Calculated properties

CuZr (Pm-3m), +0.5% strain applied along the [110] axis by GGA-PBEsol -> D(E) averaged from about 0.2 eV below to about 0.2 eV above E_F 1.365 states/eV per atom, average electron speed at the Fermi level 2.966 10⁵ m/s, strain energy E_s 0.089 meV per atom, tension-positive uniaxial stress 0.336 GPa